Computed values

crystal & case & theory & remark & log10 of the uptake rate ratio of W(110) to AlN at 150 °C \\
\hline
bare W(110) versus AlN(0001), with NH$_2$ on three in four of the top Al atoms and NH$_3$ on the rest & initial uptake of tetrakis(dimethylamido)hafnium after the inhibitor trimethoxy(propyl)silane (100 Pa; a layer with a one-molecule gap in each cell wherever it stays), precursor partial pressure 10 Pa & transition-state theory on r²SCAN+rVV10 (no better than guessing on published processes) & this method missed its lab check on sticking probabilities; first steps on ideal surfaces, not a film's selectivity; this approach missed its lab check on selectivity & 8.2 \\